Computed values

According to r²SCAN, a neutral Rh interstitial in Al2Rh in P4/mmm (24-atom cell, Al-rich) has a defect formation enthalpy ΔHf of -0.2 eV.